DFT results

Task: estimate the CCSD(T)//ωB97X-D3(BJ) result for the gas-phase dissociative electron attachment e⁻ + Ta(O)H2 → TaH2 + O⁻ (remark: not checked against measurements; some of this molecule's thresholds have a large triples correction; a ground state's spin is unsure).
Answer: thermochemical reaction threshold ΔE(0 K) 7.21 eV

Task: estimate the r2SCAN-D4//ωB97X-D3(BJ) result for the gas-phase dissociative electron attachment e⁻ + AgCl(CNMe) → Ag(CNMe) + Cl⁻ (CNMe: methyl isocyanide) (remark: not checked against measurements).
Answer: thermochemical reaction threshold ΔE(0 K) 1.02 eV

Task: estimate the CCSD(T)//ωB97X-D3(BJ) result for the gas-phase dissociative ionization e⁻ + CH2SH → H2CS⁺ + H + 2 e⁻ (parent molecule: sulfanylmethyl radical) (remark: not checked against measurements).
Answer: thermochemical reaction threshold ΔE(0 K) 11.14 eV

Task: estimate the B2GP-PLYP-D3(BJ)//ωB97X-D3(BJ) result for the gas-phase dissociative ionization e⁻ + CH2tBu → CH3C(CH)(CH3)2 + H⁺ + 2 e⁻ (parent molecule: neopentyl radical) (remark: not checked against measurements; a ground state's spin is unsure).
Answer: thermochemical reaction threshold ΔE(0 K) 18.14 eV